Simulation summary

formula & symmetry & theory & L* value & a* (CIELAB colour) & b* coordinate in CIELAB colour space & chroma in the CIE L*a*b* colour space \\
\hline
RhYCa$_{2}$Sr & P4/mmm & DFT-r2SCAN & 78 & 0.00 & 0.00 & 1 \\
Rh$_{2}$Ca$_{3}$Ge$_{7}$ & Cmmm & DFT-r2SCAN & 77 & 4 & 2 & 5 \\
RuMg$_{2}$B$_{6}$ & Pbam & DFT-r2SCAN & 68 & -1 & -2 & 3 \\
IrYP & P6$_{3}$/mmc & DFT-r2SCAN & 76 & -1 & 12 & 12 \\
MgTiNi2Sn2 & R3m & DFT-r2SCAN & 76 & 1 & -2 & 2 \\
AlPd$_{6}$Sc & P4/mmm & DFT-r2SCAN & 82 & -3 & -3 & 4 \\
RhZrP & P2$_{1}$/m & DFT-r2SCAN & 78 & -2 & 3 & 3 \\
Zn$_{15}$Mg$_{2}$La$_{2}$ & R-3m & DFT-r2SCAN & 87 & -2 & 1 & 3 \\